Formula & Space group & System & Theory & Remark & Electron band mass [mₑ] \\
\hline
GaSiP & R3m & - & r²SCAN & - & 0.33 \\
ZnSnCl6 & P-3 & - & GGA-PBEsol & - & 0.79 \\
WAlO4 & C2/m & - & GLLB-SC & doubtful & 4.25 \\
CH3Br & P21/c & on the lattice of CH3Cl & PBEsol+D3(BJ) & - & 1.85 \\
BaTeP2O8 & C2/m & - & r²SCAN & - & 1.46 \\
Na2Nb2Se3Te & P3m1 & - & GGA-PBEsol & - & 0.52 \\
ordered W0.5Mo0.5S1.5Te0.5 & - & nanosheet, +1.6% biaxial strain in its plane & optB88-vdW & - & 0.40 \\
NaSrSbCl6 & P312 & on the lattice of NaCaSbCl6 & LDA & doubtful & 1.87 \\
C16H10ZnN4O2 & P-1 & at 2 GPa & PBEsol+D3(BJ) & doubtful & 6.10 \\
MgSnF6 & P312 & - & r²SCAN & - & 0.63 \\
C3H5N3O8 & Cmc21 & at 2 GPa & HISS & doubtful & 5.71 \\
BaInAlO4 & I4mm & - & GGA-PBEsol & - & 0.26 \\